First-principles data

Within binary-encounter-Bethe (BEB) theory on Hartree-Fock orbitals with an ωB97M-V threshold, gaseous AsMe2(NHMe) (name: dimethyl(methylamino)arsine) (remark: this method missed its lab check) is found to have a maximum of the total ionization cross section σ_ion(E) for electron collisions of 15.2 Å².
A Bi-for-Se substitution (Bi_{Se}) in cubic ordered ZnSe0.25S0.75 [P-43m] (ordered alloy) was studied in DD-RSH-CAM (remark: this method missed its lab check on levels), where its E_ZPL (hole capture, initial charge -1) equals 1.94 eV, its relaxation energy E_rel (hole capture, initial charge -1) equals 0.48 eV, its mean energy of the phonons coupled to hole capture by a centre of charge -1 equals 29 meV, its Huang–Rhys factor (lower bound) for hole capture in the -1 charge state equals 16.6, its classical hole capture barrier (q = -1) equals 1.13 eV and its luminescence band maximum for radiative capture of a hole by the defect with charge -1 equals 1.47 eV.
Within DD-r2SCAN, an Ir-for-Ga substitution (Ir_{Ga}) in GaP (spin state with total moment 0 μB for defect charge +2 and 1 μB for defect charge +1) is found to have a mass-weighted atomic displacement between the relaxed +2 and +1 charge states of 1.99 amu^½ Å and a maximum ionic displacement between the +2 and +1 charge states of 0.12 Å.
Zn2SnO4 (P4122) with Hf replacing 12.5% of the Zn atoms, i.e. 3.1×10²¹ Hf atoms per cm³ (neutral dopant in a periodic supercell, site coordinated by 6 O, undoped r2SCAN lattice parameters, site symmetry 1, without SOC) was studied in LAK on r2SCAN geometries (remark: not checked against measurements; another form is close in energy, and other methods may prefer it), where its doping-induced shift of the lowest VBM-derived level equals -0.216 eV, its SW of the lowest VBM sublevel equals 11 %, its doping-induced shift of the second-lowest VBM-derived level equals -0.141 eV, its SW of the 2nd-lowest VBM sublevel equals 9 %, its ΔE on doping of the third-lowest level into which the VB edge splits equals -0.003 eV and its share of spectral weight in the third-lowest sublevel of the split VBM equals 43 %.